Crystal & System & Method & Remark & Oxygen-17 quadrupolar coupling C_Q [MHz] & EFG tensor asymmetry \\
\hline
InGaZnO₄ with an amorphous structure & O atom (bonded to 1 In and 2 Ga; 2.57 Å from the defect) at an O vacancy holding one H (charge -1; as H on metal; the missing O was bonded to 1 In, 1 Ga and 2 Zn; nearest metals Ga at 1.7 Å, Zn at 2.0 Å, Zn at 2.4 Å, In at 3.1 Å and Ga at 3.2 Å) & r2SCAN & such values missed their lab check; a learned potential made the glass; it may ionize in a larger cell; metals trap two of the electrons, and in HSE06 such forms are almost never as stable as charge +1 & 4.23 & 0.55 \\